The (110) surface of Ta8V (space group I4/mmm) (13.8 Å film) was studied in HSE06, where its work function equals 4.92 eV.